First-principles data

the gas-phase abstraction CuCl + H → Cu + HCl by CCSD(T)//ωB97X-D3(BJ) (remark: the same calculation in ωB97M-V missed its lab check on transition metals' reaction enthalpies) => enthalpy of reaction at 298 K -62.8 kJ/mol
the gas-phase reaction Nb(OtBu)5 + NH3 → Nb(NH2)(OtBu)4 + tBuOH by ωB97M(2)//PBE0-D3(BJ) (remark: not checked against measurements) => reaction enthalpy at 298 K 43.6 kJ/mol
the gas-phase oxidative addition CuI + NH3 → CuH(NH2)I by CCSD(T)//ωB97X-D3(BJ) (remark: the same calculation in ωB97M-V missed its lab check on transition metals' reaction enthalpies; a large T1 diagnostic; a species has a lower, rearranged form; a species is a high-lying triplet, not what would really form) => enthalpy of reaction at 298 K 217.7 kJ/mol
the gas-phase oxidative addition Ir(EtCp) + HI → IrH(EtCp)I by CCSD(T)//ωB97X-D3(BJ) (remark: the same calculation in ωB97M-V missed its lab check on transition metals' reaction enthalpies; strong spin-orbit coupling is left out) => enthalpy of reaction at 298 K -405.1 kJ/mol
gas-phase reaction SiMe(NMe2)3 + H2O → SiMe(NMe2)2(OH) + HNMe2 by ωB97M(2)//PBE0-D3(BJ) (remark: not checked against measurements) => reaction enthalpy at 298 K -43.0 kJ/mol
gas-phase abstraction from AlH(CH3)2 by atomic chlorine to form Al(CH3)2 and HCl by r2SCAN-D4//ωB97X-D3(BJ) => enthalpy of reaction at 298 K -87.1 kJ/mol
the gas-phase reaction SiH3I → SiH2 + HI by CCSD(T)//PBE0-D3(BJ) => reaction enthalpy at 298 K 297.9 kJ/mol
gas-phase reaction Pd(hfac)2 + H2O → Pd(OH)(hfac) + Hhfac, hfac: hexafluoroacetylacetonato by PBE0-D3(BJ) (remark: not checked against measurements) => reaction enthalpy at 298 K 182.0 kJ/mol, reaction entropy change at 298 K, 1 bar 78 J/(mol K)
gas-phase silylation reaction AlH(CH3)2 + SiH4 → Al(SiH3)(CH3)2 + H2 by PBE0-D3(BJ)//ωB97X-D3(BJ) (remark: not checked against measurements) => enthalpy of reaction at 298 K 1.2 kJ/mol
gas-phase reaction Rh(MeCp)(chd) → Rh(MeCp) + chd, chd: 1,3-cyclohexadiene by ωB97M-V//PBE0-D3(BJ) (remark: not checked against measurements; unsure, as CCSD(T) disagrees) => reaction enthalpy at 298 K 311.8 kJ/mol
the gas-phase reaction CH3C(CH3)NC(CH3)O → CH3C(CH3)N + CH3CO by ωB97M-V//PBE0-D3(BJ) (remark: not checked against measurements) => reaction enthalpy at 298 K 321.2 kJ/mol
gas-phase reaction AlH(CH3)Cl → Al(CH3)Cl + H by CCSD(T)//PBE0-D3(BJ) (remark: not checked against measurements) => reaction enthalpy at 298 K 353.9 kJ/mol